First-principles data

RbICl (100) [P-1, #2], slab thickness = 4.6 Å by r²SCAN → calculated band gap 2.2 eV
Ta2Nb2Ru (001) [I4/mmm, #139], slab thickness = 16.3 Å by HSE → calculated band gap 0.0 eV